Simulation summary

At the r²SCAN level, BaCu$_{2}$GaSe$_{4}$ in I$\bar{4}$2m, tetragonal shows an average volume per atom of 24.1 Å³/atom.